Calculated properties

RuO3(OH) + H → RuO3 + H2O reaction with all species adsorbed on Ru(0001) by RPBE//rev-vdW-DF2 (remark: a lower path, on which other bonds change too, may exist) → activation barrier from the separately adsorbed reactants 1.24 eV
CH3OH + Br → CH3O + HBr reaction with all species adsorbed on Mo(111) by RPBE//rev-vdW-DF2 (remark: the top lies below the separated reactants or products) → activation barrier from the separately adsorbed reactants 1.37 eV